First-principles data

With MACE-MPA-0 (machine-learned potential), we obtain for orthorhombic GaInNa2Te4 (space group Amm2) an E_form of -0.57 eV/atom.
Calculations on cubic AgFe4Hf (space group F-43m) with r²SCAN yield a K0 of 152 GPa.
Calculations on ilmenite-type O3SnZn (space group R-3) (-1% uniaxial deformation along [0001]) with HSE06 yield an electron effective mass m* of 0.24 m_0.
With PBEsol, we obtain for monoclinic CaCu2GeTe4 (space group C2) a configurational energy (I-42m ordering taken as zero) of 44.88 meV atom⁻¹.
Calculations on triclinic Ag2O3SeSiSr (space group P1) with TPSS yield a hole effective mass (harmonic mean over directions) of 0.760 m_0.
With PBEsol, we obtain for monoclinic CdSn5Te6 (space group C2/m) (+3% equibiaxial strain in (001), other strain components zero) a strain energy per atom of 16.53 meV atom⁻¹ and a ⟨σ∥⟩ (tension positive) of 2.770 GPa.
Calculations on orthorhombic As2MoTi (space group Pmc21) with BLYP yield a density of electronic states g(E) within roughly 0.2 eV on either side of the Fermi level of 0.444 states/eV per atom.
With TPSS, we obtain for SrMg3PbN4 (space group Cm) (+1.5% uniaxial strain along [001]) a calculated bandgap of 0.42 eV.